{"compound": "tetragonal InBeHgNaTe4", "space_group": "I-4", "method": "a learned potential, harmonic, on a structure that the potential relaxed and DFT didn't", "wavenumber of the lowest-lying q = 0 optical phonon computed with an ML potential (negative for an unstable mode) [cm^-1]": 33, "MLIP highest zone-center phonon frequency without the non-analytical correction [cm^-1]": 445, "lowest vibrational wavenumber among modes that double the unit cell (machine-learned force field, negative when imaginary) [cm^-1]": 22, "frequency of the most unstable phonon mode with a machine-learned interatomic potential (negative, or 0 if all modes are stable) [cm^-1]": 0, "highest phonon wavenumber calculated with a machine-learning force field [cm^-1]": 452, "average phonon frequency from a machine-learning interatomic potential [cm^-1]": 148}
{"compound": "rhombohedral Be5Ni2Ge", "space_group": "R-3m", "method": "a learned potential, harmonic, on a structure that the potential relaxed and DFT didn't", "wavenumber of the lowest-lying q = 0 optical phonon computed with an ML potential (negative for an unstable mode) [cm^-1]": 143, "MLIP highest zone-center phonon frequency without the non-analytical correction [cm^-1]": 583, "lowest vibrational wavenumber among modes that double the unit cell (machine-learned force field, negative when imaginary) [cm^-1]": 46, "frequency of the most unstable phonon mode with a machine-learned interatomic potential (negative, or 0 if all modes are stable) [cm^-1]": 0, "highest phonon wavenumber calculated with a machine-learning force field [cm^-1]": 599, "average phonon frequency from a machine-learning interatomic potential [cm^-1]": 326}
{"compound": "rhombohedral TaRb3SeS3", "space_group": "R3m", "method": "a learned potential, harmonic, on a structure that the potential relaxed and DFT didn't", "wavenumber of the lowest-lying q = 0 optical phonon computed with an ML potential (negative for an unstable mode) [cm^-1]": 43, "MLIP highest zone-center phonon frequency without the non-analytical correction [cm^-1]": 428, "lowest vibrational wavenumber among modes that double the unit cell (machine-learned force field, negative when imaginary) [cm^-1]": -24, "frequency of the most unstable phonon mode with a machine-learned interatomic potential (negative, or 0 if all modes are stable) [cm^-1]": -24, "highest phonon wavenumber calculated with a machine-learning force field [cm^-1]": 437}
{"compound": "triclinic RePbO4F", "space_group": "P-1", "method": "a learned potential, harmonic, on a structure that the potential relaxed and DFT didn't", "wavenumber of the lowest-lying q = 0 optical phonon computed with an ML potential (negative for an unstable mode) [cm^-1]": 27, "MLIP highest zone-center phonon frequency without the non-analytical correction [cm^-1]": 1003, "lowest vibrational wavenumber among modes that double the unit cell (machine-learned force field, negative when imaginary) [cm^-1]": 0, "frequency of the most unstable phonon mode with a machine-learned interatomic potential (negative, or 0 if all modes are stable) [cm^-1]": 0, "highest phonon wavenumber calculated with a machine-learning force field [cm^-1]": 1011, "average phonon frequency from a machine-learning interatomic potential [cm^-1]": 328}
{"compound": "monoclinic CrCaP2O7", "space_group": "P21/c", "system": "element: Ca", "method": "a learned potential, harmonic, on a structure that the potential relaxed and DFT didn't", "wavenumber of the lowest-lying q = 0 optical phonon computed with an ML potential (negative for an unstable mode) [cm^-1]": 75, "MLIP highest zone-center phonon frequency without the non-analytical correction [cm^-1]": 1217, "lowest vibrational wavenumber among modes that double the unit cell (machine-learned force field, negative when imaginary) [cm^-1]": 46, "frequency of the most unstable phonon mode with a machine-learned interatomic potential (negative, or 0 if all modes are stable) [cm^-1]": 0, "highest phonon wavenumber calculated with a machine-learning force field [cm^-1]": 1219, "average phonon frequency from a machine-learning interatomic potential [cm^-1]": 497}
{"compound": "monoclinic Ti4Cu3Li2Na3O12", "space_group": "C2/m", "method": "a learned potential, harmonic, on a structure that the potential relaxed and DFT didn't", "wavenumber of the lowest-lying q = 0 optical phonon computed with an ML potential (negative for an unstable mode) [cm^-1]": 58, "MLIP highest zone-center phonon frequency without the non-analytical correction [cm^-1]": 779, "lowest vibrational wavenumber among modes that double the unit cell (machine-learned force field, negative when imaginary) [cm^-1]": 33, "frequency of the most unstable phonon mode with a machine-learned interatomic potential (negative, or 0 if all modes are stable) [cm^-1]": 0, "highest phonon wavenumber calculated with a machine-learning force field [cm^-1]": 810, "average phonon frequency from a machine-learning interatomic potential [cm^-1]": 354}
{"compound": "monoclinic AlMn2Na5F12", "space_group": "P21/c", "method": "a learned potential, harmonic, on a structure that the potential relaxed and DFT didn't", "wavenumber of the lowest-lying q = 0 optical phonon computed with an ML potential (negative for an unstable mode) [cm^-1]": 31, "MLIP highest zone-center phonon frequency without the non-analytical correction [cm^-1]": 655, "lowest vibrational wavenumber among modes that double the unit cell (machine-learned force field, negative when imaginary) [cm^-1]": 22, "highest phonon wavenumber calculated with a machine-learning force field [cm^-1]": 674, "average phonon frequency from a machine-learning interatomic potential [cm^-1]": 262}
{"compound": "monoclinic InBe2AgTe4", "space_group": "Pc", "method": "a learned potential, harmonic, on a structure that the potential relaxed and DFT didn't", "wavenumber of the lowest-lying q = 0 optical phonon computed with an ML potential (negative for an unstable mode) [cm^-1]": 37, "MLIP highest zone-center phonon frequency without the non-analytical correction [cm^-1]": 490, "lowest vibrational wavenumber among modes that double the unit cell (machine-learned force field, negative when imaginary) [cm^-1]": 33, "frequency of the most unstable phonon mode with a machine-learned interatomic potential (negative, or 0 if all modes are stable) [cm^-1]": 0, "highest phonon wavenumber calculated with a machine-learning force field [cm^-1]": 500, "average phonon frequency from a machine-learning interatomic potential [cm^-1]": 194}
{"compound": "La3Lu5Pd4", "space_group": "P4/mmm", "system": "element: La, at: X", "method": "a learned potential, harmonic, on a structure that the potential relaxed and DFT didn't", "wavenumber of the lowest-lying q = 0 optical phonon computed with an ML potential (negative for an unstable mode) [cm^-1]": 24, "MLIP highest zone-center phonon frequency without the non-analytical correction [cm^-1]": 139, "lowest vibrational wavenumber among modes that double the unit cell (machine-learned force field, negative when imaginary) [cm^-1]": 11, "frequency of the most unstable phonon mode with a machine-learned interatomic potential (negative, or 0 if all modes are stable) [cm^-1]": 0, "highest phonon wavenumber calculated with a machine-learning force field [cm^-1]": 139, "average phonon frequency from a machine-learning interatomic potential [cm^-1]": 82}
{"compound": "Li4RhAu6Ge6", "space_group": "Im-3m", "method": "a learned potential, harmonic, on a structure that the potential relaxed and DFT didn't", "wavenumber of the lowest-lying q = 0 optical phonon computed with an ML potential (negative for an unstable mode) [cm^-1]": -19, "MLIP highest zone-center phonon frequency without the non-analytical correction [cm^-1]": 303, "lowest vibrational wavenumber among modes that double the unit cell (machine-learned force field, negative when imaginary) [cm^-1]": 33, "frequency of the most unstable phonon mode with a machine-learned interatomic potential (negative, or 0 if all modes are stable) [cm^-1]": -19, "highest phonon wavenumber calculated with a machine-learning force field [cm^-1]": 303}
{"compound": "TiSnF6", "space_group": "P1", "method": "a learned potential, harmonic, on a structure that the potential relaxed and DFT didn't", "wavenumber of the lowest-lying q = 0 optical phonon computed with an ML potential (negative for an unstable mode) [cm^-1]": 29, "MLIP highest zone-center phonon frequency without the non-analytical correction [cm^-1]": 725, "lowest vibrational wavenumber among modes that double the unit cell (machine-learned force field, negative when imaginary) [cm^-1]": 30, "highest phonon wavenumber calculated with a machine-learning force field [cm^-1]": 747, "average phonon frequency from a machine-learning interatomic potential [cm^-1]": 275, "zero-point energy from a machine-learned potential [meV atom⁻¹]": 51.1}
{"compound": "rhombohedral SrMnC2O6", "space_group": "R-3c", "method": "a learned potential, harmonic, on a structure that the potential relaxed and DFT didn't", "wavenumber of the lowest-lying q = 0 optical phonon computed with an ML potential (negative for an unstable mode) [cm^-1]": 54, "MLIP highest zone-center phonon frequency without the non-analytical correction [cm^-1]": 1452, "lowest vibrational wavenumber among modes that double the unit cell (machine-learned force field, negative when imaginary) [cm^-1]": -20, "frequency of the most unstable phonon mode with a machine-learned interatomic potential (negative, or 0 if all modes are stable) [cm^-1]": -20, "highest phonon wavenumber calculated with a machine-learning force field [cm^-1]": 1553}
{"compound": "BiGaO3", "space_group": "Pmc21", "method": "a learned potential, harmonic, on a structure that the potential relaxed and DFT didn't", "wavenumber of the lowest-lying q = 0 optical phonon computed with an ML potential (negative for an unstable mode) [cm^-1]": 31, "MLIP highest zone-center phonon frequency without the non-analytical correction [cm^-1]": 718, "lowest vibrational wavenumber among modes that double the unit cell (machine-learned force field, negative when imaginary) [cm^-1]": 17, "frequency of the most unstable phonon mode with a machine-learned interatomic potential (negative, or 0 if all modes are stable) [cm^-1]": 0, "highest phonon wavenumber calculated with a machine-learning force field [cm^-1]": 755, "average phonon frequency from a machine-learning interatomic potential [cm^-1]": 326}
{"compound": "Y5Ga2Pb13", "space_group": "P4/mmm", "system": "element: Y", "method": "a learned potential, harmonic, on a structure that the potential relaxed and DFT didn't", "wavenumber of the lowest-lying q = 0 optical phonon computed with an ML potential (negative for an unstable mode) [cm^-1]": 17, "MLIP highest zone-center phonon frequency without the non-analytical correction [cm^-1]": 162, "lowest vibrational wavenumber among modes that double the unit cell (machine-learned force field, negative when imaginary) [cm^-1]": 9, "frequency of the most unstable phonon mode with a machine-learned interatomic potential (negative, or 0 if all modes are stable) [cm^-1]": 0, "highest phonon wavenumber calculated with a machine-learning force field [cm^-1]": 162, "average phonon frequency from a machine-learning interatomic potential [cm^-1]": 76}
{"compound": "cubic Ti4Fe3CaO12", "space_group": "Im-3", "method": "a learned potential, harmonic, on a structure that the potential relaxed and DFT didn't", "wavenumber of the lowest-lying q = 0 optical phonon computed with an ML potential (negative for an unstable mode) [cm^-1]": -43, "MLIP highest zone-center phonon frequency without the non-analytical correction [cm^-1]": 758, "lowest vibrational wavenumber among modes that double the unit cell (machine-learned force field, negative when imaginary) [cm^-1]": -85, "frequency of the most unstable phonon mode with a machine-learned interatomic potential (negative, or 0 if all modes are stable) [cm^-1]": -85, "highest phonon wavenumber calculated with a machine-learning force field [cm^-1]": 799}
{"compound": "monoclinic NaK2AsSeS3", "space_group": "Cm", "method": "a learned potential, harmonic, on a structure that the potential relaxed and DFT didn't", "wavenumber of the lowest-lying q = 0 optical phonon computed with an ML potential (negative for an unstable mode) [cm^-1]": 71, "MLIP highest zone-center phonon frequency without the non-analytical correction [cm^-1]": 419, "lowest vibrational wavenumber among modes that double the unit cell (machine-learned force field, negative when imaginary) [cm^-1]": -13, "highest phonon wavenumber calculated with a machine-learning force field [cm^-1]": 438}